Calculated properties

With r2SCAN, we obtain for Rb2GeF6 in P63mc a mean Bader atomic volume of rubidium of 24.5 Å3, a mean Bader atomic volume of germanium of 5.4 Å3 and a mean Bader atomic volume of fluorine of 15.2 Å3.